First-principles data

Crystal, Symmetry, Case, Theory, Remark, Result, lab value
YSc2N3, C2/m, "Cd_Sc (site 1 of 3), 1 out of 8", DFT (PBE), -, substitution energy E_sub 5.95 eV, -
CsInTe3, P21/c, "(010) surface, 13.3 Å film", DFT (LDA), -, electron affinity 3.28 eV, -
Zn3SSeTe, P3m1, "I substituting for Se, 1 in 4", RPBE, -, calculated maximum bandgap in the neighbourhood of the Fermi energy 0.416 eV; calculated electronic gap between occupied and empty levels 0.000 eV, -
LiAlO2 (lithium aluminum oxide), P4_12_12, "(001) surface, film 6.3 angstroms in thickness", DFT (PBEsol), -, average nearest-neighbor distance ⟨dNN⟩ 1.741 angstrom; vertical distance between the film's topmost and bottommost nuclei 4.934 angstrom; minimum interatomic distance 1.673 angstrom, -
alpha-tin monoxide, P4/nmm, "isolated sheet, layer count 5", PBE+D3, -, electron affinity 3.79 eV, "SnO (P4/nmm): electron affinity 3.8 eV (printed film about 4 nm thick, UPS)"
orthorhombic silver(II) fluoride, -, "isolated sheet, layer count 1", rev-vdW-DF2, -, electron work function 7.38 eV, -
Ga2PAs, Cm, "neutral P vacancy, under -0.75% of biaxial strain in the (11-20) plane ({110} on the underlying cubic axes), 36-atom cell", PBEsol+D3, doubtful, net spin magnetization integrated over the cell 0.441 μ_B; largest atomic spin magnetic moment 0.074 μ_B, -
rock salt aluminum nitride, -, "C_N, 6.25% C doping", DFT (PBEsol), doubtful, net spin magnetization integrated over the cell 0.344 μ_B; largest atomic spin magnetic moment 0.083 μ_B, -
Al2Cu, P-3m1, -, DFT (r2SCAN), -, density of electronic states g(E) within roughly 0.4 eV on either side of the Fermi level 0.243 states/eV per atom, -
CuPt-ordered InAlP2 (11-20) surface, R3m, film 8.0 angstroms in thickness, HSE06@PBE, -, ionization energy 5.95 eV, -
WSTe, P-3m1, "neutral Te vacancy, under -2.25% of biaxial strain in the (0001) plane (on the ordered crystal's own axes), 24-atom cell, from the pure elements", PET-MAD-S 1.6+D3(BJ) (machine-learned potential), -, E_form 1.53 eV, -
CdZn2O3, Cmc2_1, "V_Cd⁰, supercell of 24 atoms", DFT (PBEsol), "doubtful: the moment doesn't fit the electron count, so bands are partly filled on this k-mesh", calculated maximum bandgap in the neighbourhood of the Fermi energy 0.558 eV; calculated electronic gap between occupied and empty levels 0.000 eV, -
Nb (niobium), Im-3m, "(110) surface, film 11.7 angstroms in thickness", DFT (PBE), -, surface energy per unit area 2.07 J/m², "Nb (Im-3m): mean surface energy 2.1 J/m² (high temperature, near melting point)"
LaNi2P2, I4/mmm, "V_La⁰, supercell of 25 atoms", DFT (PBE), -, average outward displacement of the defect's nearest neighbors -0.015 angstrom; max. displacement of host atoms 0.045 angstrom, -
Ca2AsCl, P3m1, "Se substituting for Cl, 1 in 9", PET-OMAD-S (machine-learned potential), -, substitution energy E_sub 1.43 eV, -
Lu2GaAlO6, C2/m, -, SevenNet-0 (machine-learned potential), -, ΔHf -2.97 eV per atom, -
SrCaSi4, P2/c, -, SCAN, doubtful: it includes the strain energy of another functional's geometry, energy relative to the composition-weighted average of SrSi2 and CaSi2 in their I41/amd forms 7.156 meV/atom, -
zinc blende tin carbide (110) surface, -, 3.6 Å thick hydrogen-passivated film, DFT (PBE), -, electron affinity 2.14 eV, -
ScInN2, R-3m, "Ti_Sc, 1 out of 7", DFT (PBE), "doubtful: the moment doesn't fit the electron count, so bands are partly filled on this k-mesh", net spin magnetization integrated over the cell 0.841 μ_B; largest atomic spin magnetic moment 0.435 μ_B, -
CoPdNi, I4mm, "(100) surface, 6.6 Å film", DFT (PBE), -, density of electronic states g(E) within roughly 0.2 eV on either side of the Fermi level 1.179 states/eV per atom; DOS spin polarization near EF -72.27 %; largest atomic spin magnetic moment 1.998 μ_B, -
Cd2SeTe, P3m1, -, DFT (PBE), -, calculated bandgap energy 0.26 eV, -
Li4CaPbTa4O14, Cmmm, -, DFT (PBE), doubtful: it includes the strain energy of another functional's geometry, energy relative to the composition-weighted average of Li2PbTa2O7 and Li2CaTa2O7 in their I4/mmm forms 2.480 meV/atom, -
Zn2SSe (11-20) surface, P3m1, film 3.9 angstroms in thickness, HSE06@PBE, -, calculated bandgap energy 4.02 eV, -
Hg4Te3Se, P-43m, -, PBE+D4, -, highest zone-center phonon frequency of the computed cell 151.7 cm^-1; energy relative to the composition-weighted average of HgTe and HgSe in their F-43m forms 7.435 meV/atom, -